Computed values

- C4H6N4O3S2 in P-1, -1% isotropic strain within the (100) plane: rVV10 (remark: doubtful) hole mass (harmonic mean over directions) 5.437 m_e
- perovskite CrO3Y: r2SCAN+rVV10 (remark: not the ground state) hole mass (harmonic mean over directions) 2.618 m_e, largest spin moment on one atom 2.822 μB [experimental value: ordered moment 2.96 μB (for Cr, 4.2 K)]
- C20H14N4 in P-1, at 1.5 GPa: vdW-DF2 (remark: doubtful) hole mass (harmonic mean over directions) 1.930 m_e
- Al6SSe5 in P3m1: r2SCAN+D3(BJ) hole mass (harmonic mean over directions) 0.529 m_e, shear modulus (Hill average) 19.16 GPa, Young's modulus (Hill average) 47.81 GPa, elastic constant C11 104.8 GPa, elastic constant C12 27.96 GPa
- HfMg2O4 in C2/m: TPSS hole mass (harmonic mean over directions) 0.899 m_e, median energy of the optical transitions 9.346 eV
- IrPSb in P21/c: HSE06 (remark: doubtful) hole mass (harmonic mean over directions) 0.333 m_e
- CuNbO3 in R-3: LDA (remark: doubtful) hole mass (harmonic mean over directions) 3.274 m_e
- BrIrTe in P3m1: r²SCAN hole mass (harmonic mean over directions) 0.946 m_e
- GeS4Sn in P-42c: PBEsol (remark: doubtful) hole mass (harmonic mean over directions) 5.389 m_e
- CClN in I4mm: r2SCAN+D4 (remark: doubtful) hole mass (harmonic mean over directions) 1.681 m_e
- Ba2O5Y2 in P4/mmm: PBEsol (remark: doubtful) hole mass (harmonic mean over directions) 1.244 m_e
- Mg4PbS3Se2 in I4mm: WC hole mass (harmonic mean over directions) 0.904 m_e